DFT results

| crystal | theory | remark | formation energy when neutral (Mo-rich, with Zr from hcp Zr) [eV] | formation energy when neutral (S-rich, with Zr from hcp Zr) [eV] |
|---|---|---|---|---|
| Zr substituting for S in free-standing monolayer 2H-MoS₂ | rev-vdW-DF2 | a lower bound, as the guest's own compounds aren't counted; not checked against measurements | 0.91 | 2.24 |